Crystal  Space group  Case  Functional  Result
ThOSe  P4/nmm  -  DFT-PBE  magnetization M 0.00 Bohr magnetons per atom
Mn2CuGa  P4/nmm  compare: mixture  DFT (LDA)  DFT-LDA bandgap Eg 0.00 eV